Calculated properties

Formula, System, Method, Remark, Result
"substrate-free Hf0.5Zr0.5O2 film 5 cation layers thick, cut parallel to the (111) plane of the monoclinic P21/c crystal", "Hf and Zr in alternate planes, with 4 H2O taken up on each face per 49 Å² cell", r²SCAN+rVV10, not checked against measurements; sensitive to the arrangement of H, average cation–OH bond length for OH coordinated to 2 cations on the lower-vacuum-level face 2.15 Å; average partial charge (Bader) on OH attached to 2 cations on the face where the vacuum level is lower -0.69 e; avg. bond length of H2O bound to 1 cation (lower-E_vac face) 2.36 Å; ⟨q_Bader⟩ for H2O coordinated by 1 cation on the lower-E_vac surface 0.01 e
"substrate-free HfO2 film 8 cation layers thick, cut parallel to the (011) plane of the monoclinic P21/c crystal", with 3 NH3 taken up on each face per 37 Å² cell, r²SCAN+rVV10, not checked against measurements; sensitive to the arrangement of H, average cation–OH bond length for OH coordinated to 2 cations on the lower-vacuum-level face 2.18 Å; average partial charge (Bader) on OH attached to 2 cations on the face where the vacuum level is lower -0.70 e